## ZnGa2SnN4 in I-4, neutral Sn-on-Zn antisite, 40-atom cell, from the pure elements
r2SCAN+D3(BJ) results
formation energy: 3.34 eV

## SrCuBiS3 in Cmcm, #63, neutral copper-on-strontium antisite, 36-atom supercell, referenced to the pure elements
DFT (PBEsol) results
formation energy: 5.41 eV

## Mg2AuGaSe4 in I-42m, #121, neutral magnesium-on-gold antisite, 32-atom supercell, referenced to the pure elements
r2SCAN meta-GGA results
formation energy: -1.42 eV

## Mg3ZrPd4 in P4/mmm, #123, neutral magnesium-site vacancy (14-fold site), 32-atom supercell, referenced to the pure elements
PET-MAD-S 1.6 (machine-learned potential) results
formation energy: 2.14 eV

## Ti5Pt5Ge2Si3 in Imm2, neutral Ge-on-Si antisite (site 2 of 2), 30-atom cell, from the pure elements
r2SCAN meta-GGA results
formation energy: 0.25 eV

## HgSnAs2 in I-42d, #122, neutral mercury-on-arsenic antisite, 32-atom supercell, referenced to the pure elements
r2SCAN+rVV10 results
remark: doubtful: it includes the strain energy of another functional's geometry
formation energy: 0.99 eV

## RuRhCoAl in P3m1, neutral N interstitial, 36-atom cell, from the pure elements
PET-OMat-S (machine-learned potential) results
formation energy: -0.12 eV

## Nb2F5 in Im-3m, #229, neutral fluorine-site vacancy (site 2 of 2), supercell of 42 atoms, under niobium-rich conditions
r2SCAN meta-GGA results
formation energy: 1.90 eV